DFT results

the aqueous cleavage of the Ga-N bond of Ga(OH)2(H2O)-NHGa(OH)2(H2O) (a cluster model of GaN) by HF, 3 further explicit waters, etchant at 1 mol/L, a path on which the metal first binds the new group by ωB97M-V/SMD//B3LYP-D4 (remark: this method missed its lab check; includes the metal's uptake of water; the metal may hold too few waters; forms with a further bridge, which can be much lower, were left out) -> electronic energy of the pre-reaction complex with respect to the separated reactants -85.6 kJ mol⁻¹, electronic energy of TS1 (Ga–F bond formation and H transfer) relative to the separated reactants -50.4 kJ mol⁻¹, INT electronic energy vs. separated reactants (non-water ligand added to metal, target bond unbroken) -106.6 kJ mol⁻¹, electronic energy of the gallium–nitrogen bond cleavage transition state (TS2) referenced to the infinitely separated reactants -39.8 kJ mol⁻¹, relative electronic energy of the product complex (separated reactants set to zero) -109.7 kJ mol⁻¹
H3O⁺-assisted hydrolysis of Si(CH3)2(OH)–OSiH3 (a cluster mimicking low-k organosilica) at the Si–O bond in water, microsolvated by 3 extra waters, 1 mol/L etchant, associative route by ωB97M-V/SMD//B3LYP-D4 (remark: this method missed its lab check; probably too high, as the hydronium must stay beside the bond) -> electronic energy of the pre-reaction complex with respect to the separated reactants -38.3 kJ mol⁻¹, electronic energy of TS1 (Si–O bond formation and H transfer) relative to the separated reactants 30.2 kJ mol⁻¹, electronic energy of INT (adduct) relative to infinitely separated reactants 22.8 kJ mol⁻¹, electronic energy of TS2 (Si-O bond cleavage and H transfer) relative to the separated reactants 23.3 kJ mol⁻¹, relative electronic energy of the product complex (separated reactants set to zero) -19.3 kJ mol⁻¹
the aqueous cleavage of the Si-N bond of SiF3-NHSiH3 (a cluster model of silicon nitride) by HF with acetic acid, 3 further explicit waters, etchant at 1 mol/L, its parts already together, associative path by ωB97M-V/SMD//B3LYP-D4 (remark: this method missed its lab check) -> electronic energy of the pre-reaction complex with respect to the separated reactants -34.2 kJ mol⁻¹, electronic energy of TS1 (Si–F bond formation and H transfer) relative to the separated reactants -30.1 kJ mol⁻¹, E_el(INT1, adduct) − E_el(separated reactants) -71.9 kJ mol⁻¹, ΔE(TS2, 2 H transfers) relative to separated reactants -51.9 kJ mol⁻¹, electronic energy of the second intermediate (adduct) relative to the isolated reactants -91.0 kJ mol⁻¹, electronic energy change from the separated reactants to the third transition state, in which a new Si–O bond is formed -82.1 kJ mol⁻¹
cleavage of the Ge–Ge bond in the Ge cluster model Ge(GeH3)2F-GeH3 by aqueous OH⁻, 3 further explicit waters, etchant at 1 mol/L by ωB97M-V/SMD//B3LYP-D4 (remark: this method missed its lab check) -> electronic energy of the pre-reaction complex with respect to the separated reactants -36.1 kJ mol⁻¹, relative electronic energy of the product complex (separated reactants set to zero) -51.8 kJ mol⁻¹
hydrolytic cleavage of the indium–phosphorus bond of the InP model compound In(OH)2(H2O)-PH2 facilitated by aqueous NH3, hydrolysis in 1 M etchant with 3 extra explicit solvent waters by ωB97M-V/SMD//B3LYP-D4 (remark: this method missed its lab check; includes the metal's uptake of water; the metal may hold too few waters) -> electronic energy of the pre-reaction complex with respect to the separated reactants -88.0 kJ mol⁻¹, electronic energy of the first transition state relative to the separated reactants (H transfer) 23.2 kJ/mol, electronic energy of the intermediate relative to the separated reactants (with the bond whole and no new group other than water on the metal) -35.2 kJ/mol, electronic energy of the indium–phosphorus bond cleavage transition state (TS2) referenced to the infinitely separated reactants -38.6 kJ mol⁻¹, relative electronic energy of the product complex (separated reactants set to zero) -37.8 kJ mol⁻¹
the aqueous cleavage of the Si-H bond of Si(SiH3)3-H (a cluster model of silicon) by water (helped by H3PO4), 3 further explicit waters, etchant at 1 mol/L, direct path with no adduct by ωB97M-V/SMD//B3LYP-D4 (remark: this method missed its lab check) -> electronic energy of the pre-reaction complex with respect to the separated reactants -26.4 kJ mol⁻¹, electronic energy of the transition state relative to the separated reactants (Si-O forms, Si-H breaks and 4 H transfers) 93.8 kJ/mol, relative electronic energy of the product complex (separated reactants set to zero) -40.3 kJ mol⁻¹
reaction of water with SiF3–CH2CH2SiH3 (model compound for SiC or SiCO) that cleaves the Si–C linkage in aqueous solution, model with 3 extra explicit waters, reacting associatively in pure water by ωB97M-V/SMD//B3LYP-D4 (remark: this method missed its lab check) -> electronic energy of the pre-reaction complex with respect to the separated reactants -20.7 kJ mol⁻¹, electronic energy of TS1 (Si–O bond formation and 2 H transfers) relative to the separated reactants 8.5 kJ mol⁻¹, electronic energy of INT (adduct) relative to infinitely separated reactants -20.8 kJ mol⁻¹, E_el(TS2, Si–C breaking and 3 H transfers) − E_el(separated reactants) 102.4 kJ mol⁻¹, relative electronic energy of the product complex (separated reactants set to zero) -119.1 kJ mol⁻¹
aqueous cleavage of the Si-O bond of SiF3-OSiH3 (a cluster model of SiO2) by water (helped by NH4⁺), microsolvated by 3 extra waters, 1 mol/L etchant, associative route by ωB97M-V/SMD//B3LYP-D4 (remark: this method missed its lab check) -> electronic energy of the pre-reaction complex with respect to the separated reactants -29.9 kJ mol⁻¹, electronic energy of TS1 (Si–O bond formation) relative to the isolated reactants -23.9 kJ mol⁻¹, E_el(INT1, adduct) − E_el(separated reactants) -46.7 kJ mol⁻¹, ΔE(TS2, H transfer) relative to separated reactants -38.7 kJ mol⁻¹, electronic energy of the second intermediate (adduct) relative to the isolated reactants -56.1 kJ mol⁻¹, ΔE(TS3, H transfer) relative to isolated reactants -26.2 kJ mol⁻¹